- RbVMo2O8 (P-3m1): r2SCAN+U formation energy per atom -2.17 eV/atom
- AgErGe (P6̄2m): r2SCAN formation energy per atom -0.71 eV/atom